Calculated properties

| Formula | Space group | System | Functional | Remark | Isotropic ⁸⁹Y hyperfine coupling a [MHz] | Axial ⁸⁹Y hyperfine coupling b (A∥ = a + 2b) [MHz] |
|---|---|---|---|---|---|---|
| cubic Y2O3 | Ia-3 | N on O's site next to a vacancy of O, charge 0, spin 1/2, about C1 symmetry, nucleus: Y with 4 O at 2.19 to 2.38 Å and 1 N at 2.20 Å, 3.71 Å from the atom with the most spin | DD-PBE0 on HSE06 geometries | hardly checked against measurements for such a metal; the orbital term is left out, and may be large; the isotropic part lacks core polarization | -15.1 | -3.61 |
| monoclinic HfO2 | P21/c | Y on Hf's site next to Y on Hf's site, charge -1, spin 1/2, about C1 symmetry, nucleus: Y with 7 O at 2.17 to 2.31 Å, part of the defect, 2.26 Å from the atom with the most spin | DFT-HSE06 | a lower, rearranged state exists; the isotropic part lacks core polarization | 4.00 | -0.30 |